Simulation summary

Si at the Σ17 (530)[001] symmetric tilt boundary in bcc W, replacing the most tightly squeezed tungsten atom, one solute atom for every 0.88 nm² | r2SCAN (remark: this method missed its lab check) | segregation energy from a substitutional site in bulk W (negative if bound) -0.70 eV
formation of HfF3 and GeH3F from HfF4 and GeH3 via gas-phase abstraction | transition-state theory with Eckart tunneling on ωB97M-V//ωB97X-D3(BJ) (remark: not checked against measurements; strong spin-orbit coupling is left out) | log10 of the rate constant in cm³ molecule⁻¹ s⁻¹ (100 °C, high-pressure limit) -27.4 | log10 of the rate constant in cm³ molecule⁻¹ s⁻¹ (200 °C, high-pressure limit) -23.7 | log10 of the rate constant in cm³ molecule⁻¹ s⁻¹ (300 °C, high-pressure limit) -21.6 | log10 of the rate constant in cm³ molecule⁻¹ s⁻¹ (400 °C, high-pressure limit) -20.3
amorphous InGaZnO4 cooled from the melt at 3 K/ps, Zn atom (bonded to 5 O; 3.30 Å from the defect) at interstitial H (charge -1; as a hydroxyl; nearest metals Ga at 2.4 Å, Ga at 2.4 Å, Zn at 2.6 Å, Ga at 3.2 Å and Ga at 3.3 Å) | HSE06 on r²SCAN geometries (remark: such values missed their lab check; a learned potential made the glass; it may ionize in a larger cell; metals trap two of the electrons, and in HSE06 such forms are almost never as stable as charge +1) | quadrupole coupling C_Q of ⁶⁷Zn 13.7 MHz
initially bare Ge(100), with buckled dimers (p(2×2)), then modified (added Br: 6.3 per nm²), recoil ejection of Br from the surface, kick along the outward normal to the Br atom, which has 1 Br-Ge bond to the surface and is outermost, 1.28 nm² cell at 0 K | r2SCAN (remark: this method missed its lab check on differences between elements' cohesive energies) | frozen-atom removal energy (to take neutral Br far away with every atom frozen) 3.14 eV